First-principles data

We ran r2SCAN on the neutral magnesium vacancy (site 1 of 2) in rhombohedral Mg4ZrNb3N8 in R-3m (32-atom cell) (remark: doubtful: the average over energy may be far from the value at the Fermi level itself, and can even change the other way) and found that its DOS within ~0.4 eV of E_F is 0.235 states/eV per atom. We ran HSE06 on a neutral magnesium-on-lanthanum antisite defect in rhombohedral Ca3Mg8La in R3m (48-atom cell) and found that its DOS within ~0.4 eV of E_F is 0.580 states/eV per atom. When a neutral H interstitial in Pd3As in P1 (32-atom cell) is calculated with PBEsol, the DOS within ~0.4 eV of E_F is 0.390 states/eV per atom. We ran r2SCAN on a neutral indium-on-cobalt antisite defect in rhombohedral InCoF6 in R-3 (32-atom cell) (remark: doubtful: the cells may differ in a second way, such as a distortion that only some of them made, so their differences needn't come from the stated change) and found that its DOS within ~0.4 eV of E_F is 0.042 states/eV per atom. We ran r2SCAN on a neutral Ti vacancy (site 1 of 2) in Ti2Co2Cu2GaAl in P-4m2 (32-atom cell) and found that its DOS within ~0.4 eV of E_F is 0.715 states/eV per atom. We ran HSEsol on a substitutional thallium impurity at the aluminum site (site 1 of 2) in tetragonal Rh5InAl4 in P4/mmm (1 in 16) and found that its DOS within ~0.4 eV of E_F is 0.193 states/eV per atom. When a substitutional copper impurity at the molybdenum site in D019 MoCo3 in P6_3/mmc (25% Cu) is calculated with LDA, the DOS within ~0.4 eV of E_F is 1.235 states/eV per atom, the near-E_F spin polarization is -20.39 %, the total magnetization of the cell is 7.49 Bohr magnetons and the maximum site-projected spin moment is 0.994 Bohr magnetons. We ran r2SCAN+D3(BJ) on Sb substituting for V in 1T-VSe2 in P-3m1 (1 in 9) and found that its DOS within ~0.4 eV of E_F is 0.446 states/eV per atom, its near-E_F spin polarization is 65.27 %, its total magnetization of the cell is 9.339 Bohr magnetons and its maximum site-projected spin moment is 1.544 Bohr magnetons. When rhombohedral Hf2WTiC4 in R3m is calculated with BLYP, the DOS within ~0.4 eV of E_F is 0.262 states/eV per atom. We ran HSE06 on a substitutional zinc impurity at the indium site (next to 2 In and 10 Ir) in orthorhombic Ir5In3 in Cmmm (16.7% Zn) and found that its DOS within ~0.4 eV of E_F is 0.529 states/eV per atom. When ScAg2Sb in P4/mmm is calculated with AM05, the DOS within ~0.4 eV of E_F is 0.326 states/eV per atom. We ran HISS on trigonal Co4Pd3 in P3m1 (remark: doubtful: the cells may be in different spin or electronic states, so their differences needn't come from the stated change) and found that its DOS within ~0.4 eV of E_F is 0.347 states/eV per atom, its near-E_F spin polarization is -36.85 % and its maximum site-projected spin moment is 2.317 Bohr magnetons. We ran HISS on Mn3IrRhSe8 in Cm (remark: not the ground state) and found that its DOS within ~0.4 eV of E_F is 0.141 states/eV per atom, its near-E_F spin polarization is 98.13 %, its maximum site-projected spin moment is 4.678 Bohr magnetons and its ΔE_mix vs. C2/m Mn3Rh2Se8 and C2/m Mn3Ir2Se8 is 0.291 meV/atom. We ran HISS on Ta4AlC3 in P63/mmc and found that its DOS within ~0.4 eV of E_F is 0.269 states/eV per atom. We ran PBEsol on a neutral scandium-on-gold antisite defect in tetragonal ScPdAuAg in I-4m2 (32-atom cell) and found that its DOS within ~0.4 eV of E_F is 0.439 states/eV per atom. When Hg substituting for Al (next to 8 Al and 4 Nb) in Ti2TaNbAl12 in P4/mmm (8.33% Hg) is calculated with BEEF-vdW, the DOS within ~0.4 eV of E_F is 0.430 states/eV per atom.